Simulation summary

## La3Y2Bi4Sb (Imm2, No. 44)
r2SCAN meta-GGA results
density of states within about 0.4 eV of the Fermi level: 0.128 states/eV per atom
energy of mixing from La5Bi4Sb and Y5Bi4Sb in the Immm structure: 20.36 meV/atom

## TiAuAl2 (P4/mmm, No. 123)
r2SCAN meta-GGA results
density of states within about 0.4 eV of the Fermi level: 0.451 states/eV per atom

## C15 TaV2, Ga at the vanadium position (Ga_V), 1/16 substitution
WC results
density of states within about 0.4 eV of the Fermi level: 1.014 states/eV per atom

## TaSn3S7Se (P3m1), neutral Se-on-Sn antisite (site 3 of 3), 36-atom cell
vdW-DF3-opt2 results
density of states within about 0.4 eV of the Fermi level: 0.213 states/eV per atom

## V9Se8 (P1)
AM05 results
density of states within about 0.4 eV of the Fermi level: 0.684 states/eV per atom

## Mg2ScZn (P4mm), neutral Mg-on-Zn antisite, 32-atom cell
r2SCAN meta-GGA results
density of states within about 0.4 eV of the Fermi level: 0.625 states/eV per atom

## Zr2PtAu3 (P4mm, No. 99)
HSE06 hybrid DFT results
density of states within about 0.4 eV of the Fermi level: 0.280 states/eV per atom

## ScZn2Ge (P4/mmm, No. 123), neutral Sc on the Ge site (Sc_Ge), periodic cell with 32 atoms
GGA-PBEsol results
density of states within about 0.4 eV of the Fermi level: 0.433 states/eV per atom